Calculated properties

[LDA] Cd2SnGePSb3 (space group P1, no. 1) (remark: doubtful: it includes the strain energy of another functional's geometry): excess enthalpy over a mechanical mixture of C2 Cd2Sn2PSb3 and C2 Cd2Ge2PSb3 = 2.968 meV/atom